Calculated properties

r2SCAN+rVV10 gives HfSe₁₀Zr₄ in No. 164 (+2% uniaxial strain parallel to [112̄0]) a volume per atom of 25.8 A^3/atom.
r2SCAN gives HfO₃Zn in No. 148 a conduction-band effective mass of 0.41 m0.